compound  case  theory  remark  QTAIM charge of the Al atom [e]  outward displacement Δz of the aluminum atom [angstrom]  d_min(Al–surface) [angstrom]  number of bonds anchoring the aluminum atom to the surface that remain
amorphous AlF3  top Al atom (originally bonded to 5 F) carrying 1 Cl (the surface has 1 F fewer), 1.39 nm² cell  r2SCAN+rVV10  one site of one small amorphous model  2.61  0.02  1.80  4